1. NiPt3Si4 [P2_1/m], (100) facet, top layer a half layer of Si, then Si and Ni2Pt2 and, on the other side, top layer a half layer of Si, then 2 Si: DFT (r2SCAN) mean surface energy 1.82 J/m², mean tensile surface stress averaged over directions 2.7 N/m
2. SrAuZn3 [I4mm], (101) surface, ending in half a plane of Sr over Zn and Au and, on the other side, ending in half a plane of Sr over Zn and Zn: DFT (r2SCAN) mean surface energy 0.94 J/m², mean tensile surface stress averaged over directions 0.0 N/m
3. SrPdSi3 [I4mm], (101) facet, top layer a half layer of Sr, then Si: DFT (r2SCAN) mean surface energy 1.01 J/m², mean tensile surface stress averaged over directions 1.3 N/m
4. Cd4Te2SeS [I-42m], (001) facet, top layer a half layer of Cd, then SeS and, on the other side, top layer a half layer of Cd, then 2 Te: r2SCAN+rVV10 mean surface energy 0.52 J/m², mean tensile surface stress averaged over directions 0.0 N/m
5. Mg4Rh7P6 [Im-3m], (110) facet, top layer 2 Rh, then 2 P and, on the other side, top layer Mg2RhP2, then 2 Rh: DFT (r2SCAN) mean surface energy 1.60 J/m², mean tensile surface stress averaged over directions 0.2 N/m
6. SrAu3In3 [Pmmn], (010) facet, top layer SrAuIn, then In and, on the other side, top layer In, then Au: DFT (r2SCAN) mean surface energy 0.85 J/m², mean tensile surface stress averaged over directions 0.5 N/m
7. Ho2Sn2O7 [Fd-3m], (110) surface, ending in 2 O over HoSn and, on the other side, ending in HoSnO3 over 2 O: DFT (r2SCAN) mean surface energy 1.67 J/m², mean tensile surface stress averaged over directions 1.6 N/m
8. TmZn [Pm-3m], (111) surface, ending in Tm over Zn and, on the other side, ending in Zn over Tm: DFT (r2SCAN) mean surface energy 1.44 J/m², mean tensile surface stress averaged over directions 1.0 N/m
9. CdSnSbAs [Cc], (021) facet, top layer CdSn, then CdSn and Sb2As2 and, on the other side, top layer Sb2As2, then CdSn: r2SCAN+rVV10 mean surface energy 0.55 J/m², mean tensile surface stress averaged over directions 0.3 N/m
10. Cu2ZrIn [Fm-3m], (100) surface, ending in 2 Cu over ZrIn and, on the other side, ending in ZrIn over 2 Cu: DFT (r2SCAN) mean surface energy 1.74 J/m², mean tensile surface stress averaged over directions 2.6 N/m
11. NaPr2IrO6 [P2_1/c], (001) facet, top layer 2 O, then NaIr and, on the other side, top layer PrO, then PrO: DFT (r2SCAN) mean surface energy 1.41 J/m², mean tensile surface stress averaged over directions 0.3 N/m
12. cubic SrMoO3 [Pm-3m], (111) surface, ending in half a plane of Mo over SrO3: DFT (r2SCAN) mean surface energy 1.81 J/m², mean tensile surface stress averaged over directions -0.3 N/m
13. ZnSnSbAs [Cc], (110) surface, ending in half a plane of Sb over Zn: r2SCAN+rVV10 mean surface energy 0.73 J/m², mean tensile surface stress averaged over directions 1.7 N/m
14. Ba12Cl5F19 [P-62m], (11-20) facet, top layer Cl2F, then 2 F and, on the other side, top layer 2 F, then 2 Cl: DFT (r2SCAN) mean surface energy 0.41 J/m², filled surface states above valence top 0.61 eV, empty surface states below conduction bottom 0.24 eV, mean tensile surface stress averaged over directions 0.8 N/m
15. Zr3TiN [C2/m], (110) facet, top layer a half layer of N, then Ti and, on the other side, top layer a half layer of N, then Zr: DFT (r2SCAN) mean surface energy 2.00 J/m², mean tensile surface stress averaged over directions 1.1 N/m
16. CuGaSiSe4 [I-4], (110) facet, top layer a half layer of SiSe2, then CuGaSe2: DFT (r2SCAN) mean surface energy 0.54 J/m², filled surface states above valence top 0.36 eV, empty surface states below conduction bottom 0.33 eV, mean tensile surface stress averaged over directions 0.3 N/m